amorphous Si₂N₂O functionalized with NH₂ at 1.7/nm², OH at 3.4/nm² and NH at 3.4/nm², reaction O-H* + Ge2H6 → O-GeH2(GeH3)* + H2, cell footprint 1.18 nm² by HSE06-D3(BJ)//r2SCAN+rVV10 (remark: r2SCAN+rVV10 missed its lab check on barriers; its edge-sharing tetrahedra may be unusually reactive; one patch of a glass that a learned potential made; the slab has a lower form) -> activation barrier from the adsorbed state 1.83 eV, energy of the transition state with respect to the separated reactants 1.22 eV
Cu2O(100) with 5.6 bridging OH per nm² (a model of copper's native oxide), reaction Ru(chd)(CO)3 → C9H7O3Ru* + H* (by C-H scission; Ru(chd)(CO)3 = tricarbonyl(1,3-cyclohexadiene)ruthenium), 1.43 nm² cell by rev-vdW-DF2//r2SCAN+rVV10 (remark: r2SCAN+rVV10 missed its lab check on barriers; a lower path may exist) -> activation barrier from the adsorbed state 1.90 eV, energy of the transition state with respect to the separated reactants 1.31 eV